Simulation summary

Hf3TiS4Se4, Cl substituting for S (site 4 of 4) in a sheet, 1 in 12; HSE (remark: doubtful); computed maximum gap around the Fermi energy: 0.743 eV; total spin magnetic moment of the cell: 1 Bohr magnetons; maximum local spin moment: 0.726 Bohr magnetons
double perovskite TaAlCa2O6; HSE; computed maximum gap around the Fermi energy: 5.911 eV; computed energy gap between occupied and unoccupied states: 5.911 eV
SnPb3S3Se [Cm, No. 8]; HSE; computed maximum gap around the Fermi energy: 0.333 eV; computed energy gap between occupied and unoccupied states: 0.333 eV
Hf2BiNaO6 [R3, No. 146]; HISS; computed maximum gap around the Fermi energy: 5.113 eV; computed energy gap between occupied and unoccupied states: 5.113 eV
Zn3S2Se [P63mc, No. 186]; DD-r2SCANH; computed maximum gap around the Fermi energy: 3.307 eV; computed energy gap between occupied and unoccupied states: 3.307 eV
TlNaO [Pmmn, No. 59], Pb_Tl defect, 1 in every 8 substituted; HSE; computed maximum gap around the Fermi energy: 0.925 eV; computed energy gap between occupied and unoccupied states: 0.000 eV; total spin magnetic moment of the cell: 1 Bohr magnetons; maximum local spin moment: 0.057 Bohr magnetons
MnTiF6 [Fm-3m]; HSE; computed maximum gap around the Fermi energy: 3.627 eV; computed energy gap between occupied and unoccupied states: 3.627 eV; maximum local spin moment: 4.648 Bohr magnetons
AlGa2ScO6 [C2/c, No. 15]; HSE; computed maximum gap around the Fermi energy: 5.016 eV; computed energy gap between occupied and unoccupied states: 5.016 eV
VGdO4 [I41/amd, No. 141]; HISS; computed maximum gap around the Fermi energy: 5.163 eV; computed energy gap between occupied and unoccupied states: 5.163 eV; maximum local spin moment: 6.939 Bohr magnetons
rocksalt SrO, In_Sr defect, 1 in every 16 substituted; HSE; computed maximum gap around the Fermi energy: 2.131 eV; computed energy gap between occupied and unoccupied states: 0.572 eV; vs measured: undoped SrO (Fm-3m): band gap = 5.77 eV
MoNa2F6 [P-31m, No. 162], Na_i× defect, 27 atoms per supercell; AM05; computed maximum gap around the Fermi energy: 4.295 eV; computed energy gap between occupied and unoccupied states: 0.000 eV
cotunnite HfO2 [Pnma]; r2SCAN-L; computed maximum gap around the Fermi energy: 3.675 eV; computed energy gap between occupied and unoccupied states: 3.675 eV; vs measured: HfO2 (phase not stated): band gap = 5.8 eV (approximate value)
Au5Rb7O2 [Immm, No. 71]; M08-SO (remark: doubtful: the result may owe much to the strain of another method's geometry); computed maximum gap around the Fermi energy: 1.538 eV; computed energy gap between occupied and unoccupied states: 1.538 eV
SbSe2 [C2/m, No. 12], Pb_Sb defect, 1 in every 12 substituted; r2SCAN+rVV10; computed maximum gap around the Fermi energy: 0.870 eV; computed energy gap between occupied and unoccupied states: 0.000 eV
H2MnOCl2 [Pnma, No. 62], N_O defect, 1 in every 8 substituted; r2SCAN+rVV10; computed maximum gap around the Fermi energy: 1.247 eV; computed energy gap between occupied and unoccupied states: 1.247 eV
In2Ga3P3As2 [Cm], Mg substituting for Ga (site 2 of 3), 1 in 9; OFR2; computed maximum gap around the Fermi energy: 0.511 eV; computed energy gap between occupied and unoccupied states: 0.000 eV